Calculations on fcc Cu symmetric tilt Σ5 (210)/[001] GB with P solute (substituting on the most compressed Cu site, one solute atom per 0.86 nm²) with r2SCAN (remark: this method missed its lab check) yield a solute binding energy relative to a substitutional site in bulk Cu, negative if bound of -0.04 eV.